Computed values

DFT-r2SCAN run on amorphous SiO2/largely crystalline HfO2 with a mixed oxide layer of 75% Sm and 25% P (remark: a learned potential made the glass) finished: Vth change = -0.531 V, increase in stack thickness = 3.112 angstrom, formation energy per cation from the crystalline oxide = -0.477 eV